formula	case	theory	remark	quadrupole coupling C_Q of ¹⁷O [MHz]
amorphous InGaZnO4 quenched at 270 K/ps	O atom (bonded to 2 In and 1 Ga; 3.41 Å from the defect) at interstitial H (charge -1; as a hydroxyl; nearest metals Ga at 2.4 Å, In at 2.5 Å, Zn at 2.5 Å, In at 2.8 Å and In at 2.8 Å)	LAK on r2SCAN geometries	such values missed their lab check; a learned potential made the glass; metals trap two of the electrons, and in HSE06 such forms are almost never as stable as charge +1; includes a lasting rearrangement of the glass	4.25